Simulation summary

| formula | symmetry | theory | magnetic moment per atom [μ_B/atom] |
|---|---|---|---|
| tetragonal Zn2PI | I-42d | r2SCAN+rVV10 | 0.00 |
| monoclinic Be2B3P7O24 | P2 | r2SCAN+rVV10 | 0.00 |
| tetragonal SbAsO4 | I41 | DFT (r2SCAN) | 0.00 |
| rhombohedral SbCl3 (antimony trichloride) | R-3 | r2SCAN+D4 | 0.00 |